Simulation summary

Compound & Symmetry & Case & Theory & Result \\
\hline
SrGdAuTe$_{3}$ & Cmcm & 197Au Mössbauer spectrum & r2SCAN+rVV10 & ΔE$_{Q}$(Au) 0.73 mm/s; zz component of the Au electric-field-gradient tensor in its principal axis system 6.19 ×10²¹ V/m²; Au-site field-gradient asymmetry parameter 0.82 \\
Rb$_{2}$Au$_{2}$Pb & C2/c & 197Au Mössbauer spectrum & r2SCAN & ΔE$_{Q}$(Au) 2.81 mm/s; zz component of the Au electric-field-gradient tensor in its principal axis system 25.3 ×10²¹ V/m²; Au-site field-gradient asymmetry parameter 0.53 \\
La$_{2}$Ir$_{2}$In & P4/mbm & 193Ir Mössbauer spectrum & r2SCAN & ΔE$_{Q}$(Ir) 3.05 mm/s; zz component of the Ir electric-field-gradient tensor in its principal axis system 19.0 ×10²¹ V/m²; Ir-site field-gradient asymmetry parameter 0.51 \\
Zr$_{2}$Fe$_{3}$Ir & R-3m & 193Ir Mössbauer spectrum & r2SCAN & ΔE$_{Q}$(Ir) -3.05 mm/s; zz component of the Ir electric-field-gradient tensor in its principal axis system -19.8 ×10²¹ V/m²; Ir-site field-gradient asymmetry parameter 0.00 \\
CuMnAu2O6 & C2/c & 197Au Mössbauer spectrum & r2SCAN & ΔE$_{Q}$(Au) 0.45 mm/s; zz component of the Au electric-field-gradient tensor in its principal axis system 3.89 ×10²¹ V/m²; Au-site field-gradient asymmetry parameter 0.73 \\
CaY$_{2}$Au & Cmcm & 197Au Mössbauer spectrum & r2SCAN & ΔE$_{Q}$(Au) 3.25 mm/s; zz component of the Au electric-field-gradient tensor in its principal axis system 28.0 ×10²¹ V/m²; Au-site field-gradient asymmetry parameter 0.77 \\
V$_{3}$Ir$_{2}$Ga$_{3}$ & P-62m & 193Ir Mössbauer spectrum & r2SCAN & ΔE$_{Q}$(Ir) -1.75 mm/s; zz component of the Ir electric-field-gradient tensor in its principal axis system -11.3 ×10²¹ V/m²; Ir-site field-gradient asymmetry parameter 0.00 \\
Au$_{4}$Am & I4/mmm & 197Au Mössbauer spectrum & r2SCAN & ΔE$_{Q}$(Au) -1.76 mm/s \\
Sc$_{2}$IrGe$_{3}$ & Cm & 193Ir Mössbauer spectrum & r2SCAN & ΔE$_{Q}$(Ir) -1.39 mm/s; zz component of the Ir electric-field-gradient tensor in its principal axis system -8.96 ×10²¹ V/m²; Ir-site field-gradient asymmetry parameter 0.16 \\
Ba$_{2}$Ir$_{2}$Ge$_{2}$B & C2/m & 193Ir Mössbauer spectrum & r2SCAN & ΔE$_{Q}$(Ir) 1.25 mm/s; zz component of the Ir electric-field-gradient tensor in its principal axis system 8.08 ×10²¹ V/m²; Ir-site field-gradient asymmetry parameter 0.14 \\
Fe$_{5}$IrSi$_{2}$ & P-4m2 & 193Ir Mössbauer spectrum & r2SCAN & ΔE$_{Q}$(Ir) -0.10 mm/s; zz component of the Ir electric-field-gradient tensor in its principal axis system -0.63 ×10²¹ V/m²; Ir-site field-gradient asymmetry parameter 0.00 \\
NiCu14Au & Amm2 & 197Au Mössbauer spectrum & r2SCAN & ΔE$_{Q}$(Au) -0.96 mm/s; zz component of the Au electric-field-gradient tensor in its principal axis system -8.70 ×10²¹ V/m²; Au-site field-gradient asymmetry parameter 0.47 \\
La8Ru3Ir2 & C2/m & 193Ir Mössbauer spectrum & r2SCAN & ΔE$_{Q}$(Ir) -2.90 mm/s; zz component of the Ir electric-field-gradient tensor in its principal axis system -18.1 ×10²¹ V/m²; Ir-site field-gradient asymmetry parameter 0.48 \\
La$_{2}$Pt$_{15}$Au$_{2}$ & R-3m & 197Au Mössbauer spectrum & r2SCAN & ΔE$_{Q}$(Au) 1.60 mm/s; zz component of the Au electric-field-gradient tensor in its principal axis system 15.1 ×10²¹ V/m²; Au-site field-gradient asymmetry parameter 0.00 \\
SrAuAl & P4/nmm & 197Au Mössbauer spectrum & r2SCAN & ΔE$_{Q}$(Au) 0.27 mm/s; zz component of the Au electric-field-gradient tensor in its principal axis system 2.51 ×10²¹ V/m²; Au-site field-gradient asymmetry parameter 0.00 \\
Co$_{3}$Ni$_{2}$Ir$_{2}$ & C2/m & 193Ir Mössbauer spectrum & r2SCAN & ΔE$_{Q}$(Ir) -0.67 mm/s; zz component of the Ir electric-field-gradient tensor in its principal axis system -4.32 ×10²¹ V/m²; Ir-site field-gradient asymmetry parameter 0.04 \\
PdAuAl & P-62m & 197Au Mössbauer spectrum & r2SCAN & ΔE$_{Q}$(Au) -0.99 mm/s; zz component of the Au electric-field-gradient tensor in its principal axis system -8.24 ×10²¹ V/m²; Au-site field-gradient asymmetry parameter 0.92 \\
Ag$_{2}$AuAlF$_{6}$ & C2/m & 197Au Mössbauer spectrum & r2SCAN & ΔE$_{Q}$(Au) 1.39 mm/s; zz component of the Au electric-field-gradient tensor in its principal axis system 11.7 ×10²¹ V/m²; Au-site field-gradient asymmetry parameter 0.86 \\
ScIrGaAl4 & P4/mmm & 193Ir Mössbauer spectrum & r2SCAN & ΔE$_{Q}$(Ir) 1.36 mm/s; zz component of the Ir electric-field-gradient tensor in its principal axis system 8.84 ×10²¹ V/m²; Ir-site field-gradient asymmetry parameter 0.00 \\
Mg$_{3}$Ir$_{2}$Si & Fd-3m & 193Ir Mössbauer spectrum & r2SCAN & ΔE$_{Q}$(Ir) -2.67 mm/s; zz component of the Ir electric-field-gradient tensor in its principal axis system -17.3 ×10²¹ V/m²; Ir-site field-gradient asymmetry parameter 0.00 \\
Y$_{2}$IrAu$_{3}$Ga$_{4}$ & P-4m2 & 193Ir Mössbauer spectrum & r2SCAN & ΔE$_{Q}$(Ir) -1.81 mm/s; zz component of the Ir electric-field-gradient tensor in its principal axis system -11.8 ×10²¹ V/m²; Ir-site field-gradient asymmetry parameter 0.00 \\
BaSrIrGe & R3m & 193Ir Mössbauer spectrum & r2SCAN+rVV10 & ΔE$_{Q}$(Ir) 4.48 mm/s; zz component of the Ir electric-field-gradient tensor in its principal axis system 29.0 ×10²¹ V/m²; Ir-site field-gradient asymmetry parameter 0.00 \\
Zr$_{6}$AuIn & P4/mmm & 197Au Mössbauer spectrum & r2SCAN & ΔE$_{Q}$(Au) -0.12 mm/s; zz component of the Au electric-field-gradient tensor in its principal axis system -1.11 ×10²¹ V/m²; Au-site field-gradient asymmetry parameter 0.00 \\
Y6Ir2AuTe3 & C2/m & 193Ir Mössbauer spectrum & r2SCAN+rVV10 & ΔE$_{Q}$(Ir) 1.14 mm/s; zz component of the Ir electric-field-gradient tensor in its principal axis system 7.38 ×10²¹ V/m²; Ir-site field-gradient asymmetry parameter 0.11 \\
Pr3IrO7 & Cmcm & 193Ir Mössbauer spectrum & r2SCAN & ΔE$_{Q}$(Ir) -5.40 mm/s; zz component of the Ir electric-field-gradient tensor in its principal axis system -31.0 ×10²¹ V/m²; Ir-site field-gradient asymmetry parameter 0.91 \\
Ti2AuGa & P4/mmm & 197Au Mössbauer spectrum & r2SCAN & ΔE$_{Q}$(Au) -1.86 mm/s; zz component of the Au electric-field-gradient tensor in its principal axis system -17.6 ×10²¹ V/m²; Au-site field-gradient asymmetry parameter 0.00 \\
Eu$_{7}$Au$_{3}$ & P6$_{3}$mc & 197Au Mössbauer spectrum & r2SCAN & ΔE$_{Q}$(Au) 1.43 mm/s; zz component of the Au electric-field-gradient tensor in its principal axis system 13.5 ×10²¹ V/m²; Au-site field-gradient asymmetry parameter 0.05 \\
GeIrS & P2$_{1}$/c & 193Ir Mössbauer spectrum & r2SCAN & ΔE$_{Q}$(Ir) 2.65 mm/s; zz component of the Ir electric-field-gradient tensor in its principal axis system 17.0 ×10²¹ V/m²; Ir-site field-gradient asymmetry parameter 0.27 \\
Ni$_{2}$AuSn$_{2}$Sb$_{2}$ & R-3m & 197Au Mössbauer spectrum & r2SCAN & ΔE$_{Q}$(Au) -1.74 mm/s; zz component of the Au electric-field-gradient tensor in its principal axis system -16.4 ×10²¹ V/m²; Au-site field-gradient asymmetry parameter 0.00 \\
La$_{2}$CoAu & Amm2 & 197Au Mössbauer spectrum & r2SCAN & ΔE$_{Q}$(Au) 1.90 mm/s; zz component of the Au electric-field-gradient tensor in its principal axis system 15.6 ×10²¹ V/m²; Au-site field-gradient asymmetry parameter 0.97 \\
Pd$_{9}$AuZn$_{2}$ & P4/mmm & 197Au Mössbauer spectrum & r2SCAN & ΔE$_{Q}$(Au) 0.14 mm/s; zz component of the Au electric-field-gradient tensor in its principal axis system 1.30 ×10²¹ V/m²; Au-site field-gradient asymmetry parameter 0.00 \\
LaMgAuGe$_{2}$ & I-4m2 & 197Au Mössbauer spectrum & r2SCAN & ΔE$_{Q}$(Au) -0.39 mm/s; zz component of the Au electric-field-gradient tensor in its principal axis system -3.68 ×10²¹ V/m²; Au-site field-gradient asymmetry parameter 0.00 \\